hexagonal La2O3(0001) dosed from the pristine state to 11.6 adsorbed HF per nm² (surface area of 1.20 nm² per cell) was studied in r2SCAN+rVV10 (remark: a rebuilt layer, which a real surface needn't reach), where its average Bader charge before modification on lifted surface La bonded to 4 added F equals 2.09 e, its post-modification mean Bader charge, lifted surface La bonded to 4 added F equals 2.31 e, its average length on the unmodified surface of the back bonds to O that stay intact, for surface La later lifted and bonded to 4 added F equals 2.471 Å and its mean bond length after surface treatment for the retained back bonds to oxygen of a lifted surface lanthanum atom binding 4 added F equals 2.579 Å. A foreign Mn atom on the (0001) crystal face of Ru (P63/mmc, hexagonal) ((01-19) vicinal, no reconstruction, step B (close-packed, triangular microfacet), alternating A/B steps, average terrace width 10.5 Å, first-layer Mn_Ru at mid-terrace, 1 Mn/8.1 Å of step) was studied in PBEsol (remark: converged only to about 0.04 eV), where its ΔΦ relative to the clean surface equals 0.00 eV. A C atom (in C2H6Ga; bonded to 3 H and Ga; C-Ga 1.95 Å) of the adsorbed product of the step O-H* + GaMe3 → O-GaMe2* + CH4 on hydroxylated (111)-oriented slab of bixbyite In2O3 with 3.4 bridged OH groups per nm² (adsorbed at a surface density of 0.56 × 10¹⁴ per cm²) was studied in HSE06 ΔSCF on r2SCAN+rVV10 geometries (remark: not checked against measurements; the product may have lower forms), where its C 1s core-electron binding energy shift (ΔCEBE) from C attached to 3 H and one Ga in gaseous Me3Ga equals -1.87 eV. Within a mean-field microkinetic model on rev-vdW-DF2 (worse than guessing on published processes), thermal atomic layer deposition of Cu on Cu(111) with Cu(P(CH3)3)(acac) as precursor and H2 as co-reactant (doses: 10 Pa for 2 s then 100 Pa for 10 s, with 5 s purges, acac: acetylacetonate) (remark: this model missed its lab check; the model has no sink for the precursor's carbon, so any that stays limits growth; unlimited, CVD-like growth from an endless supply of gas, with solid C favoured) is found to have a net Cu growth per cycle at 400 °C of 50 atoms/nm².